HISS + one-dimensional multiphonon theory with HSE06 coupling run on monoclinic HfO2 in P21/c, S on O's site next to interstitial H, on the O site with 3 Hf neighbours at a mean 2.08 Å, net spin 1 μB at charge +2 and 0 μB at charge +1 (remark: it has rearranged away from the named sites; one charge is never the lowest (negative U); the host also self-traps holes; such values missed their lab check badly, and real capture can be far faster) finished: direct multiphonon capture cross-section at 300 K (hole capture at charge +1) = 6.2e-19 cm²
r²SCAN + one-dimensional multiphonon theory with HSE06 coupling run on wurtzite GaN in P63mc, Ca on Ga's site next to Cd on Ga's site, net spin 0 μB at charge 0 and 1 μB at charge -1 (remark: the spin is unsure; may be a broken-symmetry spin state; depends on the cell's size; near or past the s-wave limit, so it only shows fast capture; such values missed their lab check badly, and real capture can be far faster) finished: direct multiphonon capture cross-section at 300 K (hole capture at charge -1) = 5.6e-14 cm²
HISS + one-dimensional multiphonon theory with HSE06 coupling run on aluminum nitride (AlN), H_i–Zn_Al pair, net magnetization 1 μB (q = -1), 0 μB (q = -2) (remark: one charge is never the lowest (negative U); the pair isn't bound at some charges; from an extrapolated curve; other routes probably dominate; such values missed their lab check badly, and real capture can be far faster) finished: direct multiphonon capture cross-section at 300 K (hole capture at charge -2) = 1.2e-20 cm²
HSE06 + one-dimensional multiphonon theory run on diamond cubic Si in Fd-3m, Ge on Si's site next to interstitial C, net spin 1 μB at charge +1 and 0 μB at charge 0 (remark: other routes probably dominate; such values missed their lab check badly, and real capture can be far faster) finished: direct multiphonon capture cross-section at 300 K (electron capture at charge +1) = 1.3e-23 cm², direct multiphonon capture cross-section at 450 K (electron capture at charge +1) = 4.2e-22 cm², direct multiphonon capture coefficient at 300 K (electron capture at charge +1) = 2.6e-16 cm³/s, activation energy of the capture cross-section near 300 K (electron capture at charge +1) = 0.20 eV, direct multiphonon capture cross-section at 300 K (hole capture at charge 0) = 6.9e-16 cm², direct multiphonon capture cross-section at 150 K (hole capture at charge 0) = 4.2e-16 cm²
DD-r²SCAN + one-dimensional multiphonon theory with HSE06 coupling run on anatase titanium dioxide in No. 141, Ni_Ti defect, net magnetization 1 μB (q = +1), 0 μB (q = 0) (remark: the same atoms are lower as another defect; a lower electronic state was found; other routes probably dominate; such values missed their lab check badly, and real capture can be far faster) finished: direct multiphonon capture cross-section at 300 K (electron capture at charge +1) = 6.9e-23 cm²